Calculated properties

Crystal, Symmetry, Method, Result, experiment
strontium zinc antimonide (Sr2ZnSb2), Pmmn, DFT-r2SCAN, ρ_calc 4.99 g/cc; signed distance to the hull of all other phases (positive above) 11 meV atom⁻¹; cohesive energy E_c 3.04 eV/atom, -
lanthanum iron gallium oxide (La2FeGaO6), P21/c, r²SCAN+U, ρ_calc 6.88 g/cc; signed distance to the hull of all other phases (positive above) 7 meV atom⁻¹, -
Hf3Ga11, P4/mmm, DFT-PBE, ρ_calc 8.69 g/cc; cohesive energy E_c 3.74 eV/atom; electronic density of states at the Fermi level N(E_F) 0.36 per eV per atom, -
lead hafnium sulfide (PbHfS3), Pnma, DFT-r2SCAN, ρ_calc 6.59 g/cc; signed distance to the hull of all other phases (positive above) -14 meV atom⁻¹; cohesive energy E_c 4.97 eV/atom, "density 6.84 g/cm³ (orthorhombic, X-ray density)"
BiCdIO2, P21/m, r²SCAN+rVV10, ρ_calc 7.30 g/cc; cohesive energy E_c 3.40 eV/atom, -
K2CuO2, Immm, DFT-r2SCAN, ρ_calc 3.78 g/cc; cohesive energy E_c 3.40 eV/atom, -
Nd2O2Te, I4/mmm, DFT-r2SCAN, ρ_calc 6.98 g/cc; signed distance to the hull of all other phases (positive above) -186 meV atom⁻¹, -
lutetium bismuth oxide (LuBiO3), Pnma, r²SCAN+rVV10, ρ_calc 9.27 g/cc; signed distance to the hull of all other phases (positive above) 59 meV atom⁻¹; cohesive energy E_c 5.71 eV/atom, -
Al2Li3O12P3, C2, DFT-r2SCAN, ρ_calc 2.45 g/cc; signed distance to the hull of all other phases (positive above) 56 meV atom⁻¹; cohesive energy E_c 5.50 eV/atom, -
ClCuHO, P21/c, DFT-r2SCAN, ρ_calc 3.75 g/cc; signed distance to the hull of all other phases (positive above) -4 meV atom⁻¹; cohesive energy E_c 3.47 eV/atom, ClCuHO (hexagonal): density 3.78 g/cm³
vanadium nickel silicide (VNi2Si2), Immm, DFT-r2SCAN, ρ_calc 6.07 g/cc; signed distance to the hull of all other phases (positive above) 140 meV atom⁻¹; cohesive energy E_c 5.08 eV/atom; electronic density of states at the Fermi level N(E_F) 0.28 per eV per atom, -
SrPt2, Fd-3m, DFT-PBE, ρ_calc 12.97 g/cc; signed distance to the hull of all other phases (positive above) -176 meV atom⁻¹; cohesive energy E_c 5.08 eV/atom; electronic density of states at the Fermi level N(E_F) 0.75 per eV per atom, density 13.65 g/cm³ (Cu2Mg type (C15))